Calculated properties

Within ωB97X-D3(BJ), the gas-phase conversion of TiI4 to Ti(SiHCl2)I3 via silylation by SiH2Cl2 with release of HI is found to have a Ti-I distance (reacting bond in the first reactant) of 2.49 Å, a Ti-I Mayer bond order (reacting bond in the first reactant) of 1.33, a Hirshfeld charge on the Ti in the first reactant of 0.17 e, a H-Si distance (reacting bond in the second reactant) of 1.47 Å and a H-Si Mayer bond order (reacting bond in the second reactant) of 0.94.
the gas-phase formation of TiHI3 and SiH3SiH2I from TiI4 and Si2H6 via ligand exchange was studied in ωB97X-D3(BJ), where its Ti-I distance (reacting bond in the first reactant) equals 2.49 Å, its Ti-I Mayer bond order (reacting bond in the first reactant) equals 1.33, its Hirshfeld charge on the Ti in the first reactant equals 0.17 e, its Si-H distance (reacting bond in the second reactant) equals 1.49 Å, its Si-H Mayer bond order (reacting bond in the second reactant) equals 0.95 and its Hirshfeld charge on the Si at the reaction site in the second reactant equals 0.2 e.
Within ωB97X-D3(BJ), the gas-phase conversion of TiI4 to Ti(SiCl3)I3 via silylation by SiHCl3 with release of HI is found to have a Ti-I distance (reacting bond in the first reactant) of 2.49 Å, a Ti-I Mayer bond order (reacting bond in the first reactant) of 1.33, a Hirshfeld charge on the Ti in the first reactant of 0.17 e, a H-Si distance (reacting bond in the second reactant) of 1.47 Å and a H-Si Mayer bond order (reacting bond in the second reactant) of 0.94.
Within ωB97X-D3(BJ), the TS of the silylation TiI4(g) + SiH4(g) → Ti(SiH3)I3(g) + HI(g) (singlet path) is found to have a Ti-I distance (breaking bond) of 2.98 Å, a Ti-I Mayer bond order (breaking bond) of 0.49, a H-Si distance (breaking bond) of 2.21 Å, a H-Si Mayer bond order (breaking bond) of 0.08, a Ti-Si distance (forming bond) of 2.60 Å and a Ti-Si Mayer bond order (forming bond) of 0.86.
Within ωB97X-D3(BJ), the gas-phase ligand exchange TiI4 + SiH2Cl2 → TiClI3 + SiH2ClI is found to have a Ti-I distance (reacting bond in the first reactant) of 2.49 Å, a Ti-I Mayer bond order (reacting bond in the first reactant) of 1.33, a Hirshfeld charge on the Ti in the first reactant of 0.17 e, a Si-Cl distance (reacting bond in the second reactant) of 2.04 Å, a Si-Cl Mayer bond order (reacting bond in the second reactant) of 1.18 and a Hirshfeld charge on the Si in the second reactant of 0.35 e.
the insertion reaction TiI4 + SiH2 → Ti(SiH2I)I3 in the gas phase was studied in ωB97X-D3(BJ), where its Ti-I distance (broken bond, in the product) equals 3.93 Å, its Ti-I Mayer bond order (broken bond, in the product) equals 0.07, its Ti-Si distance (new bond in the product) equals 2.49 Å, its Ti-Si Mayer bond order (new bond in the product) equals 0.93, its Si-I distance (new bond in the product) equals 2.43 Å and its Si-I Mayer bond order (new bond in the product) equals 1.11.
the insertion reaction TiI4 + SiCl2 → Ti(SiCl2I)I3 in the gas phase was studied in ωB97X-D3(BJ), where its Ti-I distance (reacting bond in the first reactant) equals 2.49 Å, its Ti-I Mayer bond order (reacting bond in the first reactant) equals 1.33 and its Hirshfeld charge on the Ti in the first reactant equals 0.17 e.
Within ωB97X-D3(BJ), the TS of the protolysis TiI4(g) + HCl(g) → TiClI3(g) + HI(g) (singlet path) is found to have a Ti-I distance (breaking bond) of 2.84 Å, a Ti-I Mayer bond order (breaking bond) of 0.65, a H-Cl distance (breaking bond) of 1.63 Å, a H-Cl Mayer bond order (breaking bond) of 0.35, a Ti-Cl distance (forming bond) of 2.40 Å and a Ti-Cl Mayer bond order (forming bond) of 0.76.